First-principles data

Cr₂RuC₂ in Cmcm / DFT (r2SCAN) / mass per unit volume 7.72 g cm⁻³ / E_hull (compound itself excluded from the hull) 170 meV atom⁻¹ / cohesive energy 5.53 eV/atom / N(EF) 0.38 per eV per atom
Lu₂O₂ICl in P4mm / r2SCAN+rVV10 / mass per unit volume 7.62 g cm⁻³ / E_hull (compound itself excluded from the hull) 44 meV atom⁻¹ / cohesive energy 6.10 eV/atom
RbGeCl₃ in P2₁/m / r2SCAN+rVV10 / mass per unit volume 2.97 g cm⁻³ / E_hull (compound itself excluded from the hull) -28 meV atom⁻¹ / cohesive energy 3.33 eV/atom
LaYNiI in Pnma / r2SCAN+rVV10 / mass per unit volume 6.03 g cm⁻³ / E_hull (compound itself excluded from the hull) 57 meV atom⁻¹ / cohesive energy 4.51 eV/atom / N(EF) 0.73 per eV per atom
PrScGe in I4/mmm / DFT (r2SCAN) / mass per unit volume 5.66 g cm⁻³ / E_hull (compound itself excluded from the hull) -45 meV atom⁻¹ / N(EF) 0.48 per eV per atom
LiBC in P6₃/mmc / DFT (r2SCAN) / mass per unit volume 2.17 g cm⁻³ / cohesive energy 5.58 eV/atom
TlBi2CuS4 in Cmc21 / DFT (r2SCAN) / mass per unit volume 6.74 g cm⁻³ / E_hull (compound itself excluded from the hull) 13 meV atom⁻¹ / cohesive energy 3.21 eV/atom
Th₂TcCuSb₄ in P-4m2 / DFT (PBEsol) / mass per unit volume 9.85 g cm⁻³ / N(EF) 0.90 per eV per atom